Calculated properties

1. MnV₂O₇ (space group R3̄): r2SCAN+U total magnetic moment per atom 0.00 Bohr magnetons per atom
2. LiCl (space group P6₃mc): r2SCAN meta-GGA ε_∞ (r2SCAN) 2.39 [experiment: LiCl (NaCl structure, Fm-3m): electronic permittivity = 2.75 (290 K)]
3. Cs₂CaCl₄ (space group I4/mmm): r2SCAN+rVV10 formation energy from the elements -2.58 eV per atom
4. (211) YPt surface (space group Pm3̄m): DFT (PBE) work function 3.12 eV